Simulation summary

[PBEsol on HSE06 geometries] 4H-SiC (P63mc), interstitial Au, 4H polytype, charge 0, spin 1/2, about C1 symmetry, nucleus: Si with 4 C at 1.81 to 1.90 Å, 2.69 Å from the atom with the most spin (remark: this charge is never the stable one; the isotropic part lacks core polarization): Si-29 contact hyperfine constant = -24.9 MHz, A_dip(²⁹Si) (A∥ = A_iso + 2A_dip) = -1.08 MHz